Computed values

formula  system  method  remark  A(¹¹⁹Sn) principal value (smallest in magnitude) [MHz]  intermediate-magnitude principal component of the tin-119 hyperfine interaction [MHz]  tin-119 hyperfine tensor eigenvalue with the largest absolute value [MHz]
rutile SnO$_2$  Nb–vacancy defect pair (Nb$_\text{Sn}$–V$_\text{Sn}$), charge -2, spin 1/2, about C1 symmetry, nucleus: Sn with 6 O at 2.02 to 2.07 Å, 2.06 Å from the atom with the most spin  HSE06  the isotropic part lacks core polarization  240  248  260